Computed values

Calculations on VPt2S6 (R-3) (spins alternating (0001) planes) with HISS (remark: doubtful: the run may have ended in a false, metastable or unconverged electronic or spin state) yield a net spin moment of 0.0 Bohr magnetons per atom.
With rev-vdW-DF2, we obtain for BiCsHIn (#156) an elastic modulus C44 of 13.20 GPa, a νH of 0.262, a longitudinal wave velocity of the polycrystalline aggregate of 2.441 km/s, a vt (polycrystal) of 1.386 km/s and a Debye temperature from elastic constants of 142.8 K.
Calculations on Al₃Co₃CuIr (#99) with HSE06 (remark: doubtful: it includes the strain energy of another functional's geometry) yield a formation energy from the elements of -0.5 eV atom⁻¹.
Calculations on Ga₂Ir₃Ti (#123) (external pressure of 5 GPa) with r²SCAN yield a bulk modulus B0 of 272 GPa.
With SCAN+rVV10, we obtain for Sr3Mn2O5 (Immm) a net spin moment of 0.7 Bohr magnetons per atom.
With r²SCAN, we obtain for Cd4SeSTe2 (Aem2) an average volume per atom of 31 Å^3/atom.
With PBEsol, we obtain for AlBr₆Ti (#148) a bulk modulus B0 of 33 GPa.
Calculations on Ga5Al3N4As4 (R3m) (on the lattice of Ga5Al3N4P4) with PBEsol yield a N(E) within ~0.4 eV of EF of 0.113 states/eV per atom.
With r²SCAN, we obtain for ordered Ge₁.₂₅Si₁.₇₅C (#6) (+1% uniaxial deformation along [001]) a computed E_gap of 0.0 eV.
With PBEsol, we obtain for Au₅W (#189) (+2.4% equibiaxial strain in (0001), other strain components zero) an optical reflectivity at a wavelength of 589 nm of 49.25 %, a refractive index at a wavelength of 589 nm of 3.764, a k (589 nm) of 2.641, a refractive index at a wavelength of 193 nm of 1.188 and a k (193 nm) of 1.917.
Calculations on F₃P (#40) (biaxial ε∥ = -1.5%, (100) plane) with PBEsol+D3 yield a computed E_gap of 5.7 eV.
Calculations on Rh7Ag (Fm-3m) with PBEsol yield a bulk modulus B0 of 266 GPa.
With r²SCAN, we obtain for Cu₇Pb (#139) an average volume per atom of 13 Å^3/atom.
With PBEsol, we obtain for Heusler Co₂FeGe (biaxial ε∥ = +1%, (001) plane) an average volume per atom of 11 Å^3/atom.
With PBEsol, we obtain for Pt₃Ta₂ (#63) a formation energy from the elements of -0.7 eV atom⁻¹.
With PBEsol, we obtain for Cr₅Fe₃ (#65) a lattice constant a of 5.655 Å, a b lattice parameter of 7.932 Å, a c of 3.904 Å, a theoretical density of 8.108 g cm⁻³ and an average nearest-neighbor distance of 2.404 Å.
With PBEsol, we obtain for BaO₅Ti₂ (#62) (biaxial ε∥ = -0.75%, (100) plane) a computed direct band gap of 2.980 eV.
With r²SCAN, we obtain for TeS (P63/mmc) an average volume per atom of 23 Å^3/atom.
With AM05, we obtain for HgSeSn₂Te₂ (#44) a N(E) within ~0.2 eV of EF of 0.437 states/eV per atom.
Calculations on Al₂CSc₄SiZr₂ (#139) (-3.6% uniaxial deformation along [100]) with PBEsol yield a N(E) within ~0.2 eV of EF of 0.473 states/eV per atom, a strain-induced change in total energy of 10.33 meV per atom and a uniaxial stress (+ tensile, − compressive) of -4.525 GPa.
With mBEEF, we obtain for AlCu₂Pt₂ (#166) (remark: doubtful: it includes the strain energy of another functional's geometry) a formation energy from the elements of -0.2 eV atom⁻¹.
As measured, CSi (phase not stated) has a bulk modulus of 221 GPa. Calculations on CSi (#82) with PET-OMAD-S (machine-learned potential) yield a bulk modulus B0 of 192 GPa.
With HSE06, we obtain for ordered Zn₀.₂₅Cd₀.₇₅Te₀.₂₅Se₀.₇₅ (#160) an average volume per atom of 29 Å^3/atom.
With PBEsol, we obtain for HfAuZn4 (P6/mmm) (-2.4% uniaxial strain along [0001], other dimensions held) a N(E) within ~0.2 eV of EF of 0.342 states/eV per atom, a strain-induced change in total energy of 7.791 meV per atom and a uniaxial stress (+ tensile, − compressive) of -5.657 GPa.
With PBEsol, we obtain for Ni₃Rh (#59) (remark: without LO-TO splitting) a highest-frequency Γ mode without LO–TO splitting of 284 cm⁻¹.
Calculations on C₃SiVW (#156) with PBEsol yield a formation energy from the elements of 0.2 eV atom⁻¹.
Calculations on C₄MoSiW₂ (#156) (biaxial ε∥ = -3%, (0001) plane) with HSE06 yield a computed E_gap of 0.0 eV.
With PBEsol+SOC, we obtain for FeHf₂N (#194) a net spin moment of 0.2 Bohr magnetons per atom.
Calculations on Co₂FeNb (#123) with PBEsol (remark: not the ground state) yield an elastic modulus C12 of 157.6 GPa, an elastic modulus C13 of 190.0 GPa, an elastic modulus C33 of 303.1 GPa, an elastic modulus C44 of 109.9 GPa, a maximum local spin moment of 2.663 μB and a magnetocrystalline anisotropy K per atom (K > 0 for an easy axis) of -0.002 meV per atom.
With mBEEF, we obtain for O₇Si₂VZr (#5) (opposite spins on successive (110) layers) (remark: doubtful: it includes the strain energy of another functional's geometry) an energy relative to the ferromagnetically initialized configuration of 1.69 meV per V atom.
Calculations on Ir4P4Se3S (R3) with HSE06 yield an electron effective mass of 0.60 m₀.
Calculations on BiNaS₂ (#8) with HSE06 yield a theoretical density of 4.998 g cm⁻³, an average nearest-neighbor distance of 2.702 Å, a lattice constant a of 13.87 Å, a b lattice parameter of 7.927 Å, a c of 8.513 Å and a lattice parameter β (conventional cell) of 122.8 degrees.